amorphous SiO2 surface bearing 4.1 OH groups per nm², reaction O-H* + Mn(iPr-amd)2 → O-Mn(iPr-amd)* + HiPr-amd (Mn(iPr-amd)2 = bis(N,N'-diisopropylacetamidinato)manganese) at a full inhibitor layer of (dimethylamino)trimethylsilane (bound by SiMe3(NMe2) + H* → SiC3H9* + C2H7N; 2.8 per nm²), supercell area of 1.45 nm²; r2SCAN+rVV10 (remark: not checked against measurements; one patch of a glass that a learned potential made; the slab has a lower form); ΔEr for forming the adsorbed products from the non-interacting reactants: 1.10 eV; ΔE, separated reactants → separated products: 0.37 eV
clean (100) surface of TiN, reaction [C4H9S]* + GaCl3 → Cl* + [C4H9S]GaCl2 at a full inhibitor layer of butanethiol (bound by BuSH → C4H9S* + ½ H2; 5.6 per nm²), supercell area of 1.78 nm²; optB88-vdW//r2SCAN+rVV10 (remark: not checked against measurements; other bonds change too; the reference layer relaxed to a lower form); ΔE, separated reactants → separated products: 0.88 eV
native copper oxide modeled as Cu2O(100) with 5.6 bridging OH nm⁻², reaction HfCl4 → HfCl4* (between the inhibitors) at a full inhibitor layer of 3-hexyne (bound by hexyne + H* → C6H11*; 2.8 per nm²), supercell area of 1.43 nm²; rev-vdW-DF2//r2SCAN+rVV10 (remark: not checked against measurements); ΔEr for forming the adsorbed products from the non-interacting reactants: -1.22 eV
m-HfO2(-111) with surface hydroxyls present as bridging OH (2.3 nm⁻²) and terminal OH (2.3 nm⁻²), reaction O-H* + HfCp(NMe2)3 → O-Hf(C5H5)(NMe2)2* + HNMe2 (HfCp(NMe2)3 = (cyclopentadienyl)tris(dimethylamido)hafnium), supercell area of 1.31 nm²; optB88-vdW//r2SCAN+rVV10 (remark: not checked against measurements); ΔEr for forming the adsorbed products from the non-interacting reactants: -1.72 eV; ΔE, separated reactants → separated products: -0.94 eV; reaction energy for desorption of the gaseous product: 0.78 eV
bare Cu(110) slab, reaction MoCl5 → MoCl5* (between the inhibitors) at a full inhibitor layer of butanethiol (bound by BuSH → C4H9S* + ½ H2; 5.6 per nm²), less one molecule per cell,, supercell area of 1.08 nm²; rev-vdW-DF2//r2SCAN+rVV10 (remark: not checked against measurements; the inhibitors move aside, over an unknown barrier); ΔEr for forming the adsorbed products from the non-interacting reactants: -2.13 eV
amorphous Al2O3 surface bearing 7.2 OH groups per nm², reaction SiH3Cl → SiH3* + Cl* (with one of the surface's OH pulled off it and onto the Si in the product's settled form, so that the unit has no bond to the surface), supercell area of 1.11 nm²; ωB97M-V//r2SCAN+rVV10 (remark: not checked against measurements; a product has no bond to the surface, and might desorb; one patch of a glass that a learned potential made; the slab has a lower form); energy change from isolated reactants to adsorbed products, surface annealed: -1.05 eV
SiC (4H polytype, (0001) surface, one OH bound to each top Si), reaction O-H* + HfCp(NMe2)3 → O-Hf(C5H5)(NMe2)2* + HNMe2 (HfCp(NMe2)3 = (cyclopentadienyl)tris(dimethylamido)hafnium), supercell area of 0.98 nm²; r2SCAN+rVV10 (remark: not checked against measurements; on the hexagonally stacked one of this polytype's two terraces); ΔE, separated reactants → separated products: -0.86 eV; ΔEr for non-interacting reactants going to non-interacting products, with the surface annealed: -0.98 eV
amorphous MoO3 with 4.1 OH per nm² (a model of molybdenum's native oxide), carrying the product of O-H* + Ru(EtCp)(NC4H4) → O-Ru(EtCp)* + pyrrole, reaction Ru(EtCp)* + H2 → RuH(EtCp)* + H* (with that H on an atom that held the fragment), supercell area of 1.46 nm²; r2SCAN+rVV10 (remark: not checked against measurements; one patch of a glass that a learned potential made; the precursor's own reaction is doubtful); ΔEr for forming the adsorbed products from the non-interacting reactants: -0.39 eV
bare W(110) slab, reaction Hf(NMe2)4 → C8H23HfN4* + H* (by C-H scission; Hf(NMe2)4 = tetrakis(dimethylamido)hafnium) at a full inhibitor layer of acetone (bound by acetone → C3H5O* + ½ H2; 4.7 per nm²), supercell area of 1.48 nm²; rev-vdW-DF2//r2SCAN+rVV10 (remark: not checked against measurements; a product has no bond to the surface, and might desorb); ΔEr for forming the adsorbed products from the non-interacting reactants: 0.38 eV
amorphous WO3 with 4.1 OH/nm² (model of the native oxide on W), reaction C5H13O3Si* + H* → C5H14O3Si at a full inhibitor layer of trimethoxy(propyl)silane (bound by Si(nPr)(OMe)3 + H* → SiC5H13O2* + CH4O; 2.0 per nm²), supercell area of 1.46 nm²; ωB97M-V//r2SCAN+rVV10 (remark: r2SCAN+rVV10 missed its lab check on layers' densities and losses; one patch of a glass that a learned potential made; other bonds change too; the reference surface relaxed to a lower form); ΔE_rxn (separated products): 2.70 eV; reaction energy for desorption of the gaseous product: 1.92 eV
hydroxylated monoclinic ZrO2(-111), with 4.5 bridging OH per nm², carrying the product of O-H* + Mo(NMe2)4 → O-Mo(NMe2)3* + HNMe2, reaction Mo(NMe2)3* + H2 → MoH(NMe2)2* + HNMe2 (with further changes of bonds), supercell area of 1.33 nm²; rev-vdW-DF2//r2SCAN+rVV10 (remark: not checked against measurements; other bonds change too; the precursor's own reaction is doubtful); ΔE, separated reactants → separated products: 0.73 eV
amorphous Si3N4 with 4.3 NH2 and 4.3 NH per nm², carrying the product of Ru(PhEt)(Et-chd) → Ru(PhEt)* + Et-chd, reaction Ru(PhEt)* + H2 → Ru(H2)* + PhEt (with the co-reactant's H-H bond parted), 1.16 nm² cell; ωB97M-V//r2SCAN+rVV10 (remark: not checked against measurements; its edge-sharing tetrahedra may be unusually reactive; one patch of a glass that a learned potential made; the precursor's own reaction is doubtful; the reference surface relaxed to a lower form; the slab has a lower form; the surface rearranged as it relaxed); ΔE, separated reactants → separated products: 0.33 eV
bare Pt(111), reaction HfCp(NMe2)3 → Hf(C5H5)(NMe2)2* + NMe2* (HfCp(NMe2)3 = (cyclopentadienyl)tris(dimethylamido)hafnium), 1.07 nm² cell; rev-vdW-DF2//r2SCAN+rVV10 (remark: not checked against measurements; its electronic state is in doubt; other bonds change too); ΔEr for forming the adsorbed products from the non-interacting reactants: -2.54 eV
clean c-TaN(100), distorted, reaction MoO2Br2 → MoO2Br* + Br*, supercell area of 1.54 nm²; optB88-vdW//r2SCAN+rVV10 (remark: not checked against measurements; a structure isn't fully relaxed; its electronic state is in doubt; other bonds change too; the ideal slab's distortion is peculiar to this cell); energy change from isolated reactants to adsorbed products, surface annealed: -5.68 eV
amorphous InGaZnO4 surface bearing 6.9 OH groups per nm², reaction O-H* + MoOCl4 → O-MoOCl3* + HCl, supercell area of 1.16 nm²; r2SCAN+rVV10 (remark: not checked against measurements; one patch of a glass that a learned potential made; other bonds change too; the slab has a lower form); ΔE, separated reactants → separated products: -1.57 eV
bare Ru(0001) slab, reaction C4H11OSi* → CH2* + C3H9OSi* at a full inhibitor layer of methoxytrimethylsilane (bound by SiMe3(OMe) → SiC4H11O* + ½ H2; 2.5 per nm²), supercell area of 1.57 nm²; r2SCAN+rVV10 (remark: this method missed its lab check on layers' densities and losses; some of the layer's molecules broke further as it was packed; the products may lie far above their lowest places); ΔE_rxn to the adsorbed products: -0.52 eV
Si0.5Ge0.5(100), with OH on each dimer's Si and H on its Ge, on alternate sides of the row, reaction O-H* + Hf(NMe2)4 → O-Hf(NMe2)3* + HNMe2 (Hf(NMe2)4 = tetrakis(dimethylamido)hafnium), 1.22 nm² cell; rev-vdW-DF2//r2SCAN+rVV10 (remark: not checked against measurements; one random arrangement of the alloy); ΔEr for forming the adsorbed products from the non-interacting reactants: -2.08 eV; ΔE, separated reactants → separated products: -1.40 eV; reaction energy for desorption of the gaseous product: 0.69 eV
bare Mo(110), reaction HfCp2Me2 → Hf(C5H5)2Me* + Me* (HfCp2Me2 = bis(cyclopentadienyl)dimethylhafnium), 1.12 nm² cell; rev-vdW-DF2//r2SCAN+rVV10 (remark: not checked against measurements; other bonds change too); ΔEr for forming the adsorbed products from the non-interacting reactants: -2.03 eV
amorphous Ta2O5 with 4.7 OH per nm², carrying the product of O-H* + Ru(cymene)(chd) → O-Ru(cymene)(chd·H)*, reaction Ru(cymene)(chd·H)* + H2 → RuH(cymene)(chd·H)* + H* (with that H on an atom that held the fragment), 1.27 nm² cell; r2SCAN+rVV10 (remark: not checked against measurements; a product has no bond to the surface, and might desorb; one patch of a glass that a learned potential made; other bonds change too; the slab has a lower form); ΔEr for forming the adsorbed products from the non-interacting reactants: -0.37 eV
bare TiSi2 (C54) (001), reaction C5H4N* + H2 → pyridine + H* at a full inhibitor layer of pyridine (bound by pyridine → C5H4N* + H*; 3.8 per nm²), supercell area of 1.57 nm²; r2SCAN+rVV10 (remark: this method missed its lab check on layers' densities and losses; other bonds change too; the slab has a lower form); ΔEr for forming the adsorbed products from the non-interacting reactants: 0.50 eV; ΔE, separated reactants → separated products: 1.83 eV; reaction energy for desorption of the gaseous product: 1.33 eV
bare Co(0001), reaction Ru(chd)(CO)3 → Ru(CO)3* + chd* (Ru(chd)(CO)3 = tricarbonyl(1,3-cyclohexadiene)ruthenium), 0.84 nm² cell; RPBE//r2SCAN+rVV10 (remark: not checked against measurements); energy change from isolated reactants to adsorbed products, surface annealed: -0.06 eV
bare NiSi(010), in the setting Pnma, whose b is the shortest axis, reaction HfCp(NMe2)3 → C11H22HfN3* + H* (by C-H scission; HfCp(NMe2)3 = (cyclopentadienyl)tris(dimethylamido)hafnium), 1.13 nm² cell; optB88-vdW//r2SCAN+rVV10 (remark: not checked against measurements; the slab has a lower form); ΔEr for forming the adsorbed products from the non-interacting reactants: -1.00 eV